DFT results

Ga2Se2S (Cc, monoclinic) / r2SCAN meta-GGA / elastic constant (C44) 22.6 GPa / elastic constant (C55) 21.5 GPa / elastic constant (C66) 22.8 GPa / elastic constant (C15) -3.9 GPa / elastic constant (C25) 0.2 GPa / elastic constant (C35) -5.6 GPa
MnAs2Se4 (C2/m) / r2SCAN+rVV10 / elastic constant (C44) 2.0 GPa / elastic constant (C55) 15.9 GPa / elastic constant (C66) 33.5 GPa / elastic constant (C15) 2.7 GPa / elastic constant (C25) -1.7 GPa / elastic constant (C35) -1.3 GPa
Ca3Ni3Al (Cmcm, orthorhombic) / r2SCAN meta-GGA / elastic constant (C11) 107 GPa / elastic constant (C12) 43.4 GPa / elastic constant (C13) 47.6 GPa / elastic constant (C22) 78.3 GPa / elastic constant (C23) 39.2 GPa / elastic constant (C33) 105 GPa
TaH (Cccm, orthorhombic) / r2SCAN meta-GGA / elastic constant (C11) 272 GPa / elastic constant (C12) 157 GPa / elastic constant (C13) 152 GPa / elastic constant (C22) 326 GPa / elastic constant (C23) 208 GPa / elastic constant (C33) 333 GPa
MnInF4 (P-1, triclinic) / r2SCAN+U / elastic constant (C45) -3.4 GPa / elastic constant (C46) -14.3 GPa / elastic constant (C56) -8.4 GPa
La2Mg4CoCu (Amm2) / r2SCAN meta-GGA / elastic constant (C11) 62.2 GPa / elastic constant (C12) 43.9 GPa / elastic constant (C13) 28.3 GPa / elastic constant (C22) 73.8 GPa / elastic constant (C23) 25.8 GPa / elastic constant (C33) 85.0 GPa
Ca8Ag2In (Cm) / r2SCAN meta-GGA / elastic constant (C11) 35.3 GPa / elastic constant (C12) 18.4 GPa / elastic constant (C13) 18.3 GPa / elastic constant (C22) 46.2 GPa / elastic constant (C23) 20.2 GPa / elastic constant (C33) 37.9 GPa
ZnGa2Se2S2 (P1, triclinic) / r2SCAN meta-GGA / elastic constant (C45) -0.2 GPa / elastic constant (C46) 0.6 GPa / elastic constant (C56) 0.1 GPa
MnInTiSe3 (P21/m, monoclinic) / r2SCAN meta-GGA / elastic constant (C11) 70.5 GPa / elastic constant (C12) 20.5 GPa / elastic constant (C13) 13.1 GPa / elastic constant (C22) 80.7 GPa / elastic constant (C23) 19.8 GPa / elastic constant (C33) 33.8 GPa
LaCuO3 (Pm-3m) / r2SCAN meta-GGA / elastic constant (C11) 369 GPa / elastic constant (C12) 106 GPa / elastic constant (C44) 97.2 GPa
Y4CPSe2 (P2/m, monoclinic) / r2SCAN meta-GGA / elastic constant (C11) 180 GPa / elastic constant (C12) 46.0 GPa / elastic constant (C13) 55.2 GPa / elastic constant (C22) 178 GPa / elastic constant (C23) 56.3 GPa / elastic constant (C33) 164 GPa
Y5Co4 (C2/m, monoclinic) / r2SCAN meta-GGA / elastic constant (C46) 5.4 GPa
YFeSi2 (P21/m, monoclinic) / r2SCAN meta-GGA / elastic constant (C11) 235 GPa / elastic constant (C12) 67.4 GPa / elastic constant (C13) 29.7 GPa / elastic constant (C22) 209 GPa / elastic constant (C23) 54.1 GPa / elastic constant (C33) 188 GPa
YMg3Co (P21/m, monoclinic) / r2SCAN meta-GGA / elastic constant (C11) 86.0 GPa / elastic constant (C12) 21.6 GPa / elastic constant (C13) 28.7 GPa / elastic constant (C22) 96.5 GPa / elastic constant (C23) 17.1 GPa / elastic constant (C33) 98.0 GPa
La6BiSb2As3 (C2/m, monoclinic) / r2SCAN+rVV10 / elastic constant (C44) 62.2 GPa / elastic constant (C55) 31.3 GPa / elastic constant (C66) 28.1 GPa / elastic constant (C15) 15.3 GPa / elastic constant (C25) -8.7 GPa / elastic constant (C35) -8.0 GPa
C10H18MgN12O6 (P-1) / r2SCAN+rVV10 / elastic constant (C11) 64.1 GPa / elastic constant (C12) 17.3 GPa / elastic constant (C13) 40.2 GPa / elastic constant (C22) 17.5 GPa / elastic constant (C23) 21.7 GPa / elastic constant (C33) 50.8 GPa
YPt2Zn2 (I4/mmm) / r2SCAN meta-GGA / elastic constant (C11) 147 GPa / elastic constant (C12) 104 GPa / elastic constant (C13) 120 GPa / elastic constant (C33) 196 GPa / elastic constant (C44) 35.1 GPa / elastic constant (C66) 36.1 GPa
AgIO3 (Pbca, orthorhombic) / r2SCAN+rVV10 / elastic constant (C44) 14.3 GPa / elastic constant (C55) 26.5 GPa / elastic constant (C66) 11.2 GPa
SrCuScTe3 (Cmcm, orthorhombic) / r2SCAN+rVV10 / elastic constant (C11) 99.5 GPa / elastic constant (C12) 32.7 GPa / elastic constant (C13) 20.7 GPa / elastic constant (C22) 70.2 GPa / elastic constant (C23) 27.9 GPa / elastic constant (C33) 90.2 GPa
ZrFeAl5 (P4/mmm, tetragonal) / r2SCAN meta-GGA / elastic constant (C11) 228 GPa / elastic constant (C12) 40.6 GPa / elastic constant (C13) 54.5 GPa / elastic constant (C33) 225 GPa / elastic constant (C44) 81.2 GPa / elastic constant (C66) 74.0 GPa
ScMnGa2 (Cmcm, orthorhombic) / r2SCAN meta-GGA / elastic constant (C11) 167 GPa / elastic constant (C12) 41.0 GPa / elastic constant (C13) 73.8 GPa / elastic constant (C22) 152 GPa / elastic constant (C23) 53.0 GPa / elastic constant (C33) 160 GPa
Pd6Ga2P (P-62m, hexagonal) / r2SCAN meta-GGA / elastic constant (C11) 227 GPa / elastic constant (C12) 151 GPa / elastic constant (C13) 156 GPa / elastic constant (C33) 187 GPa / elastic constant (C44) 85.9 GPa
Ba2YInTe5 (Cmc21) / r2SCAN+rVV10 / elastic constant (C44) 14.5 GPa / elastic constant (C55) 29.4 GPa / elastic constant (C66) 19.3 GPa
TaZn12 (I4/mmm) / r2SCAN meta-GGA / elastic constant (C11) 223 GPa / elastic constant (C12) 54.3 GPa / elastic constant (C13) 80.4 GPa / elastic constant (C33) 166 GPa / elastic constant (C44) 68.8 GPa / elastic constant (C66) 51.8 GPa